DFT results

Ag5SeTl (space group P4/nmm, no. 129)
functional: rev-vdW-DF2
calculated band-gap energy: 0.00 eV

ordered Hg0.5Zn0.5Te (space group P-4m2, no. 115)
functional: r2SCAN meta-GGA
κL along a at 300 K (BTE, r2SCAN): 1.84 W/m·K
κL along b at 300 K (r2SCAN, phonon BTE): 1.84 W/m·K
κL,c(300 K) from DFT (r2SCAN) + phonon BTE: 1.20 W/m·K
phonon MFP at 50% of cumulative κL at 300 K from the Boltzmann transport equation with r2SCAN: 15.7 nm
lattice contribution to the thermal conductivity at 300 K (directional average, single isotope per element, r2SCAN + BTE): 1.64 W/m·K
r2SCAN BTE 4ph share of heat-carrying phonon scattering at T = 300 K: 29.5 %

In2TeO6 (indium tellurate) (space group P42/mnm, no. 136), temperature: 300
functional: Boltzmann equation in r²SCAN
average κL (r2SCAN, 300 K): 19.9 W/m·K
lowest principal lattice thermal conductivity at 300 K from the phonon Boltzmann equation with r2SCAN force constants: 19.39 W/m·K
ratio of maximum to minimum directional lattice thermal conductivity at 300 K from the Boltzmann transport equation with the r2SCAN functional: 1.08
mean ratio of phonon line width to phonon frequency at 300 K (DFT-BTE, r2SCAN): 1.07 %
proportion of κL due to wave-like phonon tunnelling at 300 K (Boltzmann equation, r2SCAN): 1.93 %

In2S3 (indium sulfide) (space group I41/amd, no. 141), temperature: 900, bands: hse06, carriers: holes, doping: 19
functional: AMSET without the carriers' screening of phonons (r²SCAN's bands fitted to HSE06's, with spin-orbit coupling)
AMSET-predicted Seebeck coefficient α at nh = 10¹⁹ cm⁻³ and T = 900 K: 508 uV/K
(S²σ)_max for hole doping (AMSET, T = 900 K): 1.6 μW/(cm K²)
AMSET best-axis power factor S²σ at optimal hole doping at 900 K: 2.2 μW/(cm K²)
p-type power factor anisotropy at 900 K (AMSET, best-axis peak over worst-axis value at the same doping): 3.9
peak p-type ZT at 900 K with an assumed lattice thermal conductivity: 0.14

N2ScZr (space group P4/nmm, no. 129), spin-orbit: if heavy
functional: r2SCAN meta-GGA
electrical resistivity due to phonon scattering at 300 K along the least resistive direction: 14.44 μΩ-cm
ratio of the resistivity along the least conductive direction to that along the most conductive: 1.82
ρph(77 K) from Ziman's formula (r2SCAN, with any SOC correction): 1.14 μΩ-cm
d ln ρe-ph/dT at T = 300 K (r2SCAN, SOC-corrected where applicable): 0.459 % per K
Drude relaxation time at 300 K (r2SCAN, with any spin-orbit correction): 8.3 fs
r2SCAN plasma energy including any spin-orbit correction: 5.89 eV

AlGaO3 (space group P63/mmc, no. 194), temperature: 300, grain: 20
functional: r2SCAN meta-GGA
lattice contribution to the thermal conductivity at 300 K, maximized over direction (Boltzmann equation, r2SCAN functional): 11.97 W/m·K
lattice contribution to the thermal conductivity at 300 K (directional average, single isotope per element, r2SCAN + BTE): 11.94 W/m·K
r2SCAN BTE 4ph share of heat-carrying phonon scattering at T = 300 K: 3.8 %
phonon MFP at 50% of cumulative κL at 300 K from the Boltzmann transport equation with r2SCAN: 14.0 nm
κL along a at 300 K (BTE, r2SCAN): 11.83 W/m·K
κL along b at 300 K (r2SCAN, phonon BTE): 11.83 W/m·K

BiCoTe(110) slab (space group P213, no. 198), spin-restricted
functional: r²SCAN+rVV10
remark: may be polar
surface energy per unit area: 0.96 J/m2

Ag3As2Ge5P4 (space group I-42m, no. 121)
functional: HSE06 hybrid DFT
calculated min. direct gap: 0.95 eV

Ca2O5W (space group Pna21, no. 33)
functional: r²SCAN+U
magnetic moment per atom: 0.00 μ_B/atom

CuGeMg (space group P4/nmm, no. 129)
functional: GGA-PBEsol
ΔHf: -0.21 eV/atom

ClFGe (space group P213, no. 198)
functional: r²SCAN with the gap of HSE06, with independent particles
Im(ñ) of the film at 193 nm: 1.17
193 nm refractive index (RI) of the film: 2.14

BiGaSe2 (space group R-3m, no. 166)
functional: r²SCAN+rVV10
current spin polarisation (positive for majority spin): 0.00 %
√⟨v_F²⟩: 12.35 10⁵ m/s
min. plasma freq. over all directions: 1.02 eV
resistivity–MFP product: 30.1 10⁻¹⁶ Ω m²
(ρλ)_min (best transport axis): 20.4 10⁻¹⁶ Ω m²
resistivity times electron mean free path along the axis where the product is largest: 570.1 10⁻¹⁶ Ω m²